Task: estimate the r2SCAN meta-GGA result for the (116) face of Ga<sub>3</sub>MgTb (I-4m2).
Answer: surface energy 0.9 J/m2